Calculations on Mo₇C₆ (space group Imm2) with DFT-PBEsol yield a magnetization M of 0.00 μ_B/atom.
With r²SCAN+rVV10, we obtain for PaOI₃(301̄) surface (space group C2/m) a specific surface energy of 0.12 J/m2.
With derived from the study of a defect (r²SCAN, against HSE06's band edges), and from the study of self-trapping (r²SCAN, with the carrier's self-interaction removed), we obtain for Ba₂HfO₄ (space group I4/mmm) an energy cost of replacing a hole with a proton of -1.16 eV.
Calculations on Rh₄Pt₂Be₅(001) surface (space group I4mm) with RPBE yield a ΔE_N (RPBE) of -0.59 eV, a ΔE_O (RPBE) of 0.52 eV and a DFT-RPBE ΔΔE_ads(N − O) of -1.12 eV.
Calculations on TlInCl₂ (space group P2₁3) with DFT-HSE06 yield a calculated min. direct gap of 2.20 eV.
With r²SCAN+rVV10, we obtain for Li₂H₃IO₆(110) surface (space group P2₁/m) a specific surface energy of 0.58 J/m2.
Calculations on Sc₂Al₂Te₅ (space group P6₃/mmc) with r²SCAN+D4 yield an interlayer sliding barrier of 1.93 meV Å⁻² and a sliding energy barrier (higher value if there are two interlayer gaps) of 1.93 meV Å⁻².
With DFT-r2SCAN, we obtain for tetragonal BTO (space group P4mm) a formation energy per atom of -3.41 eV/atom. In experiments on it, the formation enthalpy is -1659.8 kJ/mol (298 K).